Simulation summary

Task: estimate the BLYP result for RuCo2TiSi4 (R-3m).
Answer: density of states within about 0.2 eV of the Fermi energy 0.461 states/eV per atom

Q: What does r²SCAN give for rock-salt RbH (+1.5% biaxial strain in the (001) plane) (remark: doubtful: the differences between the cells may be largely numerical noise or rounding)?
A: The average electron effective mass is 0.48 m_e.

Task: estimate the r²SCAN result for ZrW3Si4 (Cmc21).
Answer: mass per unit volume 10.50 g/cm3, mean nearest-neighbour distance 2.508 Å, a-axis lattice constant 8.227 Å, b lattice parameter 9.671 Å, unit-cell parameter c 6.004 Å and mean W-site bond distance (CN = 7) 2.599 Å

Q: What does LAK give for Pb4Ge3Sn (Pmm2)?
A: The density of states within about 0.2 eV of the Fermi energy is 0.213 states/eV per atom.

Task: estimate the PET-OMat-S (machine-learned potential) result for Sr3Ti2HfO9 (P4/mmm) (+2.25% biaxial strain in the (001) plane, other dimensions held).
Answer: strain energy 15.38 meV/atom and average in-plane normal stress (+ tensile, − compressive) 7.954 GPa

Task: estimate the PET-OMAD-S (machine-learned potential) result for NbWCO (P3m1).
Answer: minimum optical phonon frequency ω_min at the Γ point (imaginary modes negative) 79.25 cm-1

Task: estimate the r²SCAN result for Pb2SSe (P3m1).
Answer: minimum optical phonon frequency ω_min at the Γ point (imaginary modes negative) 41.56 cm-1

Q: What does r²SCAN give for Ga3Al4P7 (R3m) (R3m order with 29% unlike pairs)?
A: The ΔHf is -0.65 eV atom⁻¹.

Task: estimate the MS2 result for V2O5 (I4/mmm).
Answer: density of states within about 0.2 eV of the Fermi energy 0.259 states/eV per atom

Task: estimate the GGA-PBE result for HfZrO4 (Cmmm) (remark: doubtful: it includes the strain energy of another functional's geometry).
Answer: ΔHf -3.49 eV atom⁻¹

Task: estimate the GGA-PBEsol result for LaYAl2O6 (I-42m) (+1% biaxial strain in the (100) plane).
Answer: hole eff. mass (directional harmonic avg.) 0.983 m_e, strain energy 2.789 meV/atom and average in-plane normal stress (+ tensile, − compressive) 4.217 GPa

Q: What does GGA-PBE give for InAlSb2 (R3m) (at 1.5 GPa)?
A: The minimum optical phonon frequency ω_min at the Γ point (imaginary modes negative) is 37.64 cm-1.